Calculated properties

formula; case; method; remark; reaction energy before product desorption, relative to the separated reactants [eV]
bare Mo(110); "reaction MoCl5 → MoCl4* + Cl* at a full inhibitor layer of benzaldehyde (bound by benzaldehyde → C7H5O* + ½ H2; 2.0 per nm²), less one molecule per cell,, 1.54 nm² cell"; rev-vdW-DF2//r2SCAN+rVV10; "not checked against measurements; other bonds change too"; -6.79
clean (0001) facet of Ru; "reaction Hf(NEtMe)4 → C12H31HfN4* + H* (by C-H scission; Hf(NEtMe)4 = tetrakis(ethylmethylamido)hafnium) at a full inhibitor layer of ethanol (bound by EtOH → C2H5O* + ½ H2; 5.7 per nm²), 1.57 nm² cell"; rev-vdW-DF2//r2SCAN+rVV10; "not checked against measurements; a product has no bond to the surface, and might desorb; the inhibitors move aside, over an unknown barrier"; 0.90